Computed values

* Fm-3m Ar(100) on Fm-3m PrN(100): r2SCAN+rVV10 work of separation per unit area 0.182 J m⁻², closest atomic contact across the interface 3.43 angstrom, interface dipole -0.612 eV
* PbFCl-type NdSF(001) deposited on rhombohedral RbLaSe$_2$(0001), lattice match 2: r2SCAN+rVV10 work of separation per unit area 0.249 J m⁻², closest atomic contact across the interface 3.53 angstrom, interface dipole 2.41 eV
* monoclinic Cu$_6$Sn$_5$(100) deposited on orthorhombic ZrSi(001): r2SCAN+rVV10 work of separation per unit area 2.39 J m⁻², closest atomic contact across the interface 2.33 angstrom, V$_{CPD}$ 0.869 eV
* marcasite-type NiSb$_2$(101) deposited on cubic TiN(100): r2SCAN+rVV10 work of separation per unit area 0.963 J m⁻², closest atomic contact across the interface 2.92 angstrom, V$_{CPD}$ 1.92 eV
* body-centered cubic Li(100) deposited on hexagonal Ta$_2$GaC(0001), lattice match 2: r2SCAN+rVV10 work of separation per unit area 2.49 J m⁻², closest atomic contact across the interface 2.45 angstrom, V$_{CPD}$ -1.43 eV
* KBr(110) (rock salt type) covered by Bi(0001): r2SCAN+rVV10 (remark: this method failed a lab check: a work of adhesion's change between two substrates) interface separation energy 0.210 J m⁻², W$_{ad}$ (capped at 2γ_metal) 0.208 J m⁻², equilibrium wetting angle θ$_{eq}$ 109 degrees
* face-centered cubic Pb(100) deposited on tetragonal WSi$_2$(001): r2SCAN+rVV10 work of separation per unit area 1.76 J m⁻², closest atomic contact across the interface 2.77 angstrom, V$_{CPD}$ -0.802 eV
* hexagonal NbSe$_2$(0001) deposited on wurtz-stannite Cu$_2$MgSiSe$_4$(110): r2SCAN+rVV10 (remark: this method failed a lab check: work of separation) work of separation per unit area 0.321 J m⁻²
* B1 HoS(100) deposited on cubic ScAs(100): r2SCAN+rVV10 work of separation per unit area 1.92 J m⁻², closest atomic contact across the interface 2.73 angstrom, V$_{CPD}$ -1.96 eV
* hexagonal GaN(0001)A deposited on ε-GaSe(0001): r2SCAN+rVV10 work of separation per unit area 0.424 J m⁻², closest atomic contact across the interface 1.83 angstrom, interface dipole -0.256 eV
* bixbyite Lu$_2$O$_3$(110) deposited on cubic ZrO$_2$(110): r2SCAN+rVV10 work of separation per unit area 3.41 J m⁻², closest atomic contact across the interface 2.08 angstrom, interface dipole -0.594 eV
* R-3m Bi2Te3(0001) on F-43m SiC(110): r2SCAN+rVV10 work of separation per unit area 0.519 J m⁻², closest atomic contact across the interface 2.17 angstrom, interface dipole -0.747 eV